formula; case; theory; remark; activation barrier from the separately adsorbed reactants [eV]
reaction Ir(CH2CHCHCH2)(Cp)* + O* → Ir(CH2CHCHCH2)* + cyclo[CH(O)CHCHCHCH]* on Ir(111) precovered with 7.4 O per nm²; 1.61 nm² cell; RPBE//rev-vdW-DF2; "the barrier may be too high, as the path starts above the reactants' lowest state; the path may rise further; only an estimate, as no saddle converged"; 2.58
the reaction MoO2Cl2* + Si* → MoO2Cl* + SiCl* on Mo(321) precovered with 5.4 Si per nm²; 1.11 nm² cell; RPBE//rev-vdW-DF2; "it may split as it lands; the barrier may be too low, as DFT didn't follow the whole path"; 0.84